Formula, Space group, Case, Method, Remark, Calculated band gap [eV]
ordered Hf₁.₅Zr₀.₅Pd, No. 99, -, SCAN, -, 0.0
KC, No. 71, -, PBE0, -, 5.3
BiSbS2F2, Pmn21, -, r2SCAN+rVV10, -, 1.9
TiTa2V3N6, P3m1, -, HSE06, -, 0.0
ordered Sn₀.₂₅Si₀.₇₅, No. 160, on the lattice of GeSi3, LDA, -, 0.0
calcium orthosilicate (Ca₂SiO₄), No. 15, -, B1WC, -, 6.1
Ca₂Ba₂P₂O, No. 139, -, r2SCAN, -, 0.8
calcium carbonate (CaCO₃), No. 155, -, HSE06, -, 7.0
Pd₃Te₂, No. 155, -, r2SCAN, -, 0.0
double perovskite BiInCs₂Cl₆, -, -, PBEsol, -, 0.8
AlZnPdRh, No. 99, -, N12, doubtful: it relaxed to a cell whose proportions differ from the given one's by over 8%, 0.0
Al₃Ga₂P₃As₂, No. 160, -0.5% biaxial strain in the (0001) plane, PBEsol, -, 1.1